DFT results

Calculations on the (110) surface of PtAg3Zn4 in P4/mmm (10.2 Å film) with DFT (r2SCAN) (remark: doubtful) yield a density of states within about 0.2 eV of the Fermi level of 0.352 states/eV per atom. With HSE12s, we obtain for a slab cut parallel to the (001) plane of NbV$_{2}$Ga$_{2}$ (approximately 10 Å in thickness, {110}-oriented with respect to the parent tetragonal axes) a density of states within about 0.2 eV of the Fermi level of 0.405 states/eV per atom, a spin polarisation near the Fermi level of -2.71 % and a largest spin moment on one atom of 2.345 μB. Calculations on TiPtCuAl in F$\bar{4}$3m with optB88-vdW yield a density of states within about 0.2 eV of the Fermi level of 0.412 states/eV per atom and a mean Fermi velocity of 2.664 10⁵ m/s. Calculations on a (10$\bar{1}$0) slab of YRh$_{2}$Sn in P6$_{3}$/mmc (film 7.7 angstroms in thickness) with hybrid DFT (HSE06) yield a density of states within about 0.2 eV of the Fermi level of 0.610 states/eV per atom. Calculations on a slab cut parallel to the (11$\bar{2}$0) plane of NiAuIn$_{2}$ (thickness ≈ 8 Å) with hybrid DFT (HSE06) yield a density of states within about 0.2 eV of the Fermi level of 0.316 states/eV per atom. Calculations on a (100) slab of RuIn$_{3}$ in Pnma (film 3.6 angstroms in thickness) with DFT (r2SCAN) (remark: doubtful) yield a density of states within about 0.2 eV of the Fermi level of 0.420 states/eV per atom. Calculations on a (101) slab of Ba$_{3}$Sr$_{4}$ in I4/mmm (film 4.7 angstroms in thickness) with hybrid DFT (HSE06) (remark: doubtful) yield a density of states within about 0.2 eV of the Fermi level of 1.185 states/eV per atom. Calculations on a (10$\bar{1}$1) slab of 4H hexagonal elemental silver (film 9.0 angstroms in thickness) with SCC-DFTB (tight binding) yield a density of states within about 0.2 eV of the Fermi level of 0.360 states/eV per atom. Calculations on a (110) slab of Ti$_{4}$RuAg in P4/mmm (film 6.4 angstroms in thickness) with DFT (PBEsol) yield a density of states within about 0.2 eV of the Fermi level of 1.446 states/eV per atom. Calculations on the (10-10) surface of MgLaPd in P-62m (13.2 Å film) with r²SCAN+SOC yield a density of states within about 0.2 eV of the Fermi level of 0.807 states/eV per atom. With r²SCAN+SOC, we obtain for CaZrIr$_{2}$ in P4/mmm a density of states within about 0.2 eV of the Fermi level of 0.311 states/eV per atom and a mean Fermi velocity of 7.250 10⁵ m/s. With HISS, we obtain for a (0001) slab of Ir$_{2}$In$_{3}$ in P$\bar{3}$m1 (film 11.0 angstroms in thickness) a density of states within about 0.2 eV of the Fermi level of 0.439 states/eV per atom. Calculations on a (001) slab of TiTaSb in I4/mmm (film 21.4 angstroms in thickness) with DFT (r2SCAN) yield a density of states within about 0.2 eV of the Fermi level of 0.718 states/eV per atom. With DFT (PBEsol), we obtain for a (101) slab of Cr$_{3}$B$_{2}$ in P4/mbm (film 6.3 angstroms in thickness) (remark: doubtful) a density of states within about 0.2 eV of the Fermi level of 0.782 states/eV per atom, a spin polarisation near the Fermi level of -4.10 % and a largest spin moment on one atom of 1.463 μB. With hybrid DFT (HSE06), we obtain for a (10$\bar{1}$0) slab of Mn$_{2}$Ge in P6$_{3}$/mmc (film 14.2 angstroms in thickness) a density of states within about 0.2 eV of the Fermi level of 0.296 states/eV per atom, a spin polarisation near the Fermi level of -11.79 % and a largest spin moment on one atom of 4.120 μB. With HSEsol, we obtain for Sr$_{2}$PdCuAs$_{2}$ in P$\bar{6}$m2 a density of states within about 0.2 eV of the Fermi level of 0.170 states/eV per atom. Calculations on a (100) slab of NiIn$_{3}$ in P4$_{2}$/mnm (film 13.5 angstroms in thickness) with hybrid DFT (HSE06) yield a density of states within about 0.2 eV of the Fermi level of 0.407 states/eV per atom. Calculations on a (110) slab of HfZr$_{4}$Zn$_{5}$ in P4/mmm (film 9.3 angstroms in thickness) with optB88-vdW yield a density of states within about 0.2 eV of the Fermi level of 0.894 states/eV per atom. With DFT (PBEsol), we obtain for a (101) slab of Sr$_{2}$Ag in I4/mcm (film 13.2 angstroms in thickness) a density of states within about 0.2 eV of the Fermi level of 0.806 states/eV per atom. Calculations on a (110) slab of Rh$_{2}$ZnGe in Fm$\bar{3}$m (film 8.4 angstroms in thickness) with DFT (r2SCAN) yield a density of states within about 0.2 eV of the Fermi level of 0.487 states/eV per atom. Calculations on a slab cut parallel to the (10$\bar{1}$0) plane of Ti$_{3}$In (thickness ≈ 10 Å, Bi substituted for the outermost In) with DFT (PBEsol) yield a density of states within about 0.2 eV of the Fermi level of 1.268 states/eV per atom, a spin polarisation near the Fermi level of 3.16 % and a largest spin moment on one atom of 0.583 μB. Calculations on a (010) slab of Y$_{4}$RhNi in C2/c (film 13.1 angstroms in thickness) with r²SCAN+rVV10 yield a density of states within about 0.2 eV of the Fermi level of 1.018 states/eV per atom. Calculations on a (10$\bar{1}$0) slab of Sc$_{3}$CoIn in P6$_{3}$/mmc (film 17.7 angstroms in thickness) with DFT (PBEsol) yield a density of states within about 0.2 eV of the Fermi level of 0.868 states/eV per atom. With DFT (r2SCAN), we obtain for a slab cut parallel to the (110) plane of Pt$_{3}$Cu (~10 Å slab cut parallel to {100} of the cubic parent structure, with Pd occupying the outermost Pt sites) a density of states within about 0.2 eV of the Fermi level of 1.278 states/eV per atom.